DFT (r2SCAN) predicts that orthorhombic AuLa (space group Pnma) has a cohesion energy of 4.57 eV atom⁻¹.

DFT (r2SCAN) gives C40 NbSi2 (space group P6222) a cohesion energy of 5.79 eV atom⁻¹.

r2SCAN+rVV10 gives wurtzite-stannite CdCu₂SiS₄ a cohesion energy of 3.98 eV atom⁻¹.

RPA gives CoB (space group Pnma) (on the r2SCAN structure) a cohesion energy of 5.18 eV atom⁻¹.